DFT results

ordered Ga₀.₅Al₀.₅BN₂ (space group Cm) was studied in TM, where its ΔEf equals -0.8 eV per atom.

Within HSE06, Sr₂ScAlO₆ (space group Fm3̄m) (remark: doubtful: it includes the strain energy of another functional's geometry) is found to have a ΔEf of -2.6 eV per atom.

Within r²SCAN, Co4N (space group Pm-3m) is found to have a ΔEf of 0.1 eV per atom.

Within LDA, TaTi₃Sb₂P₂ (space group P3m1) (remark: doubtful: it includes the strain energy of another functional's geometry) is found to have a ΔEf of -0.9 eV per atom.